Computed values

With r²SCAN+rVV10, we obtain for yttrium zirconium antimonide (YZrSb) (I4/mmm, tetragonal) an average Bader charge of Y of 1.49 e, an average Bader charge of Zr of 0.56 e and an average Bader charge of Sb of -2.04 e. Calculations on K2RuONBr5 (Pnma, orthorhombic) with r²SCAN+rVV10 yield a V/N of 26 Å³ per atom. Calculations on the Sc-Zr-Sn compound ScZr2Sn (P4/mmm, tetragonal) with DFT-r2SCAN yield a calculated E_gap with SO coupling of 0.00 eV. Calculations on BaNi2In8O15 (Cmc21) with r²SCAN+U yield a calculated bandgap energy of 1.9 eV. With DFT-r2SCAN, we obtain for the Mg-Pd-Cu compound MgPd9Cu2 (P4/mmm, tetragonal) an absorption cross section per particle volume (C_abs/V) for a small sphere immersed in water, 400 to 700 nm of 17 μm²/μm³ and an absorption cross section per particle volume (C_abs/V) for a small sphere immersed in water, 700 to 1350 nm of 3.8 μm²/μm³. With r²SCAN+rVV10 shifted to the HSE06 gap, we obtain for BaCaTe4 (P4/nbm) a n∞ of 2.94, an optical dielectric constant of 8.65, a refractive index at 589 nm of 3.80, a zero-frequency electronic birefringence Δn(0) of 0.691, a birefringence at 589 nm of 1.309 and an absorption threshold for vertical transitions at α = 1 μm⁻¹ of 1.94 eV. With DFT-r2SCAN, we obtain for niobium gallium silicide (NbGaSi) (Cmcm, orthorhombic) an incompressibility of 159 GPa. With r²SCAN+rVV10, we obtain for sodium lanthanum actinium telluride (Na2LaAcTe4) (P2/m, monoclinic) an effective mass of electrons at an angle of 14° to [10−1] of 0.48 m0, a me*[010] of 0.55 m0 and an effective mass of electrons at an angle of 15° to [101] of 0.60 m0. With DFT-r2SCAN, we obtain for Sc8P3Te4S (R-3m, rhombohedral) (remark: metallic, and in good metals electrons carry most of the heat) a bulk-to-shear modulus ratio of 1.48, a vl of 5.77 km/s, a shear sound velocity of 3.44 km/s, a mean sound velocity vm of 3.81 km/s, a Debye characteristic temperature of 406 K and a κph,min of 0.90 W/m-K. With r²SCAN shifted to the HSE06 gap, we obtain for MgAu2O4 (I41/a) a RI at 589 nm (polarization ⊥ c) of 2.60 and an index of refraction for c-polarized light (589 nm) of 2.79. With r²SCAN+rVV10, we obtain for C13H9N5O2 (P-1, triclinic) a shear modulus of 6.3 GPa, an elastic modulus of 16.6 GPa, a transverse contraction ratio of 0.32, a density ρ of 1.61 g/cc, a bulk modulus under hydrostatic loading of 13.6 GPa and an AU of 9.1. Calculations on FeSiF6 (P-1) with r²SCAN+U yield a stiffness coefficient c44 of 55.5 GPa, a stiffness coefficient c55 of 29.6 GPa, a stiffness coefficient c66 of 16.2 GPa, a stiffness coefficient c14 of -24.5 GPa, a stiffness coefficient c15 of 11.0 GPa and a stiffness coefficient c16 of 4.3 GPa.